{"formula": "LaRhNiSi2(100) surface", "sg": "I-4m2", "case": "6.1 Å film", "xc": "r2SCAN", "mean nearest-neighbor separation [Å]": 2.459, "film thickness measured between the outermost atomic centers [Å]": 4.393, "shortest nearest-neighbor distance [Å]": 2.244}